Computed values

With PBEsol (partly with r²SCAN force constants) + T-matrix and Boltzmann transport, we obtain for Ca on Si's site in zinc-blende GeSi (F-43m) (ordered model, charge -2, Ca relaxed off the site, no free-carrier scattering, 1e20 defects/cm³) (remark: the same calculation in r2SCAN missed its lab check on dopants that give free carriers; from a small supercell, whose images affect the defect strongly; the real, disordered material conducts heat much less well; rough, as an atom is too loosely held to be harmonic) a phonon thermal conductivity at room temperature with the defect's mass mismatch but unchanged force constants of 105 W m⁻¹ K⁻¹ and a lattice thermal conductivity κL at room temperature including only the force-constant perturbation of the defect of 29.8 W m⁻¹ K⁻¹.
With r²SCAN + T-matrix and Boltzmann transport, we obtain for Pt incorporated on the Ga sublattice (Pt(Ga)) in GaAs (q = -1, defect density 1×10²⁰ cm⁻³, without phonon-carrier scattering) (remark: this method missed its lab check on dopants that give free carriers; the defect's scattering is probably a little low; rough, as its electronic state depends on the k-points; sensitive to a small gap between the defect's levels) a lattice thermal conductivity (T = 300 K, boundary mean free path Λb = 20 nm) of 5.05 W m⁻¹ K⁻¹, a lattice thermal conductivity (T = 300 K, boundary mean free path Λb = 100 nm) of 8.76 W m⁻¹ K⁻¹ and a lattice thermal conductivity (T = 300 K, boundary mean free path Λb = 1000 nm) of 13.0 W m⁻¹ K⁻¹.
With r²SCAN + T-matrix and Boltzmann transport, we obtain for a vacant O lattice site in ZnO (neutral defect, directionally averaged) (remark: this method missed its lab check; a lower structure may have been missed; this charge state may not be the stable one) a phononic thermal conductivity at room temperature with 1 × 10¹⁷ defects per cubic centimeter of 48.1 W m⁻¹ K⁻¹, a κ_lat(300 K) at a defect concentration of 1×10¹⁸ cm⁻³ of 47.8 W m⁻¹ K⁻¹, a lattice thermal conductivity κl (300 K, 1e19 defects/cm³) of 45.3 W m⁻¹ K⁻¹, a lattice thermal conductivity at room temperature for a defect concentration of 1 × 10²⁰ cm⁻³ of 33.4 W m⁻¹ K⁻¹ and a lattice thermal conductivity at room temperature for a defect concentration of 1 × 10²¹ cm⁻³ of 15.0 W m⁻¹ K⁻¹.
Calculations on C incorporated on the Al sublattice (C(Al)) in AlAs (neutral charge state, 1 unpaired electron, defect concentration 1 × 10²⁰ cm⁻³) with HSE06 (partly with r²SCAN force constants) + T-matrix and Boltzmann transport (remark: the same calculation in r2SCAN missed its lab check; leaves out scattering by the defect's spin or reorientation; the change in the bonds probably reaches beyond the atoms calculated; from a small supercell, whose images affect the defect strongly) yield a phonon thermal conductivity at room temperature with the defect's mass mismatch but unchanged force constants of 91.2 W m⁻¹ K⁻¹ and a lattice thermal conductivity κL at room temperature including only the force-constant perturbation of the defect of 55.6 W m⁻¹ K⁻¹.